DFT results

[LAK on r2SCAN geometries] low-density a-InGaZnO4 model with ρ = 5.53 g·cm⁻³, O atom (bonded to 1 In and 3 Zn at 1.88 to 2.12 Å), melt-quench model no. 2, without defects (remark: such values missed their lab check; a learned potential made the glass): C_Q(¹⁷O) = -1.37 MHz
[r2SCAN molecular dynamics] α-quartz SiO2(0001) with 9.7 geminal silanols per nm², then modified (added HCl: 0.7 per nm²), recoil ejection of HCl from the surface, kick along the outward normal to the group HCl as a whole, which has no covalent bonds to the surface and whose Cl is outermost, 1.44 nm² cell at 0 K, one trajectory after a recoil of 0.4004 eV: HCl restoring force (t = 37.3 fs) = 0.31 eV/Å, HCl restoring force (t = 83.8 fs) = 0.25 eV/Å, HCl restoring force (t = 157.3 fs) = 0.07 eV/Å